Simulation summary

Within PBEsol, tetragonal intermetallic Al₆VCrMn₈ (space group I4/mmm, #139) (remark: doubtful; without LO-TO splitting) is found to have a maximum zone-center phonon frequency (no LO-TO splitting) of 377 cm⁻¹. Within r²SCAN, rhombohedral intermetallic Ag₃Pd₃Sn₂ (space group R3m, #160) is found to have a volume per atom of 17 Å^3/atom. Bi12HfO20 (space group I23) (+1.2% biaxial strain in the (001) plane) was studied in PBEsol, where its computed band-gap energy equals 2.1 eV. Within HSE06, orthorhombic La₅P₄S (space group Immm, #71) is found to have a computed band-gap energy of 0.0 eV. RuIr (space group P-3m1) (-1% biaxial strain in the (0001) plane) was studied in r²SCAN, where its mean Fermi velocity ⟨v_F⟩ equals 5.441 10⁵ m/s, its elastic strain energy equals 6.298 meV per atom and its average in-plane normal stress (+ tensile, − compressive) equals -7.358 GPa. MgZnGa2Al2O8 (space group Imm2) (-1% biaxial strain in the (001) plane) was studied in HSE06, where its cell length a equals 5.710 angstrom, its lattice parameter b equals 5.789 angstrom, its c lattice constant equals 8.328 angstrom, its density ρ equals 4.960 g cm⁻³, its average nearest-neighbour interatomic distance equals 1.931 angstrom and its minimum first-shell distance around Mg equals 1.945 angstrom. cubic sodium uranium bromide (Na₂UBr₆) (space group Fm-3m, #225) was studied in r²SCAN, where its net magnetization equals 0.2 μ_B/atom. orthorhombic Ba₃Sr₃Zn₂CdGe₃ (space group Imm2, #44) was studied in HSE06, where its formation energy equals -0.4 eV per atom.